First-principles data

With HSE06 on r2SCAN geometries, we obtain for a Zn atom (bonded to 4 O; to 5 O without the defect; 2.48 Å from the defect) at interstitial H (charge -1; as H on metal; nearest metals Zn at 1.6 Å, Zn at 1.7 Å, Zn at 2.5 Å, Zn at 3.0 Å and Ga at 3.0 Å) in amorphous gallium zinc oxide with an atomic Ga:Zn ratio of 1:5 (remark: such values missed their lab check; a learned potential made the glass; usually not the lowest form at this charge; includes a lasting rearrangement of the glass; the sign means little, as η is near 1) a ⁶⁷Zn quadrupolar coupling constant C_Q of -11.9 MHz.

Calculations on gaseous Si(CF3)2 (name: bis(trifluoromethyl)silicon) with binary-encounter-Bethe (BEB) theory on G0W0 levels//ωB97X-D3(BJ) (remark: not checked against measurements) yield a Maxwellian-averaged ionization rate coefficient at an electron temperature of 2 eV of 1e-16 m³/s, a Maxwellian-averaged ionization rate coefficient at an electron temperature of 3 eV of 1.1e-15 m³/s, a Maxwellian-averaged ionization rate coefficient at an electron temperature of 5 eV of 8.8e-15 m³/s and a Maxwellian-averaged ionization rate coefficient at an electron temperature of 10 eV of 6e-14 m³/s.

Calculations on the (Cl(O)–Ga(Zr)) defect complex in monoclinic ZrO2 in P21/c, monoclinic (charge -1, spin 1/2, on the O site with 3 Zr at a mean 2.09 Å, about C1 symmetry, nucleus: Zr with 7 O at 2.07 to 2.27 Å, 3.18 Å from the atom with the most spin) with DFT-HSE06 (remark: hardly checked against measurements for such a metal; this charge is never the stable one; much of the isotropic part may be the PAW potential's error; the isotropic part is numerically unsure by about 3 MHz; the orbital term is left out, and may be large; the isotropic part lacks core polarization) yield an isotropic component of the ⁹¹Zr hyperfine tensor of 31.0 MHz.

Calculations on an In atom (bonded to 6 O; 3.93 Å from the defect) at an O vacancy holding one H (charge -1; as H on metal; the missing O was bonded to 4 In; nearest metals In at 1.7 Å, In at 2.3 Å, In at 2.4 Å, In at 2.7 Å and In at 3.2 Å) in amorphous In-Ga oxide (In:Ga = 3:1) with DFT-r2SCAN (remark: such values missed their lab check, which had only other elements; a learned potential made the glass; it may ionize in a larger cell; metals trap two of the electrons, and in HSE06 such forms are almost never as stable as charge +1) yield a C_Q (e²qQ/h) of ¹¹⁵In of -135 MHz and an asymmetry parameter of the nuclear quadrupole interaction of 0.34.

With harmonic transition-state theory on optB88-vdW//rev-vdW-DF2, we obtain for NO* → N* + O* on Al-terminated Ni2Al3(10-11) (remark: the same calculation in rev-vdW-DF2 missed its lab check on barriers) a log10 k_fwd (s⁻¹) at 200 °C of 13.0, a log10 k_fwd (s⁻¹) at 300 °C of 13.1, a log10 k_fwd (s⁻¹) at 400 °C of 13.1 and a log10 of the reverse reaction rate per site in s⁻¹ at unit coverages and 300 °C of -18.1.

Calculations on the band of the rock of CH3 bonded to N (the 3rd highest in wavenumber of 4 such; one mode per cell) at the reacting site after the step SiMe3(NMe2) → SiMe3* + NMe2* on bare Mo(110) (1.1 nm² cell) with r2SCAN+rVV10 (remark: such values missed their lab check in r2SCAN+rVV10; the product may have lower forms) yield a harm. freq. of 1075 cm^-1 and a harmonic frequency with H replaced by D of 828 cm^-1.

With RPBE, we obtain for intergranular diffusion of Cl along the Σ9 (114)[1-10] symmetric tilt boundary in fcc Cu (remark: the same calculation in r2SCAN missed its lab check; may depend on the cell's width) a minimum activation energy over directions, referenced to bulk diffusion of -0.31 eV and a Q_gb − Q_v + E_seg (minimum over directions, E_seg < 0 for segregation) of -0.80 eV.

With DFT-HSE06, we obtain for the (Al(Si)–Ti(Hf)) defect complex in zircon-type HfSiO4 (charge 0, spin 1/2, about Cs symmetry, nucleus: Ti with 8 O at 1.93 to 2.31 Å, part of the defect, 2.12 Å from the atom with the most spin) a spin-up minus spin-down electron count in the atom's Voronoi cell of -0.024 electrons, a N_s↑ − N_s↓ in the atom's PAW sphere of -0.001 electrons, an atomic p spin population ρ_p (PAW sphere) of -0.002 electrons and an atomic d spin population ρ_d (PAW sphere) of -0.023 electrons.

With HSE06 ΔSCF on r2SCAN geometries, we obtain for Si on the C site paired with Si-site vanadium in 4H-SiC (4H polytype, charge +3, on the C site with 4 Si at 1.88 to 1.90 Å, atom: Si with 3 C at 1.83 to 1.94 Å and 1 V at 2.33 Å, 2.0 Å from the defect) (remark: such values missed their lab check; the frozen core may make Si's shifts 10 to 20% too large) a silicon 2p core-electron binding energy minus its value at the same site in the defect-free lattice of 0.91 eV and a ΔE_B(Si 2p) relative to the perfect-crystal Si site average of 0.89 eV.

Calculations on an O atom (neighbours Ga at 1.88 Å (which has 4 O), Zn at 1.97 Å (4 O), In at 2.05 Å (5 O); 2.72 Å from the defect) at an O vacancy (charge 0; the missing O was bonded to 1 In and 2 Ga; nearest metals Ga at 1.5 Å, In at 1.9 Å, Ga at 2.2 Å, Ga at 3.4 Å and Ga at 3.5 Å) in amorphous phase of In-Ga-Zn-O with 3:2:1 cation stoichiometry with HSE06 on r2SCAN geometries (remark: such values missed their lab check; a learned potential made the glass) yield a ¹⁷O quadrupole coupling constant (C_Q) of -4.44 MHz and an asymmetry parameter of the nuclear quadrupole interaction of 0.87.

Calculations on aqueous [Bi(SO4)(OH)(H2O)5] (distorted pentagonal bipyramidal, singlet, ligand bound by 1 sulfuryl O; ligand, in any protonation state: sulfate) with ωB97M-V/SMD//B3LYP-D4 with no outer waters yield a Bi–ligand sulphuryl O Wiberg bond index of 0.34, a WBI of the Bi–O(hydroxide) bond of 0.68, a smallest Bi–O(water) Wiberg bond index (WBI) of 0.11 and a greatest Bi–O_w Wiberg index among the water ligands of 0.27.

Calculations on the (Si(Ga)–F(i)) defect complex in hexagonal GaN (charge 0, Cs symmetry, local vibrational mode: the highest of 10 found about its light atoms) with DFT-r2SCAN (remark: further local modes may be missing) yield a harm. freq. of 844 cm^-1 and a harmonic wavenumber after ¹⁴N → ¹⁵N isotope substitution at an N site 1.84 Å from the defect Si atom of 821 cm^-1.

With DFT-r2SCAN, we obtain for Cr(Si) in MoSi2 in I4/mmm, tetragonal (chemical potentials bounded by the elemental phases or spontaneous vacancy formation, competing compounds not considered) (remark: not checked against measurements; may not be converged with the cell's size) a heat of solution of bulk chromium at the Mo-rich limit of 1.56 eV and a heat of solution of bulk chromium at the Si-rich limit of 2.27 eV.

With r2SCAN+rVV10 on rev-vdW-DF2 geometries, we obtain for an ordered monolayer of C6H6O (R-OH → RO* + ½ H2, R = phenyl) on clean Ta(110) (areal density 5.21 nm⁻², 2-molecule supercell) (remark: this kind of calculation missed its lab check; such changes were mostly too negative) an overlayer-induced change in work function ΔW of -2.20 eV.

With DFT-HSE06, we obtain for the (Sn(Zn)–H(i)) defect complex in zincite (ZnO) (lowest-energy configuration for each charge state) (remark: not checked against measurements) a charge-state +1 relaxation volume, Fermi level pinned to the valence band edge of 14.6 Å^3, a relaxation volume (charge state +1, electron reservoir at the CBM) of 17.2 Å^3, a dE_f/dε_∥ ((001) biaxial strain, tension positive, charge state +1, E_F = E_VBM) of -178 meV/%, a dE_f/dε for uniaxial stress ∥ [100] (ε > 0 in tension, q = +1, E_F = E_VBM, min. over orientations) of -65 meV/% and a maximum strain derivative of the defect formation energy over orientations, uniaxial tension along [100], charge state +1, Fermi level at the VBM of -19 meV/%.

Calculations on the encounter complex in the gas-phase protolytic reaction of Nb(CH3O)Cl4 with CH3OH yielding Nb(CH3O)2Cl3 and HCl (S = 0) with r2SCAN-D4//ωB97X-D3(BJ) (remark: not checked against measurements) yield a 298 K enthalpy referenced to the isolated reactants of -79.3 kJ mol⁻¹.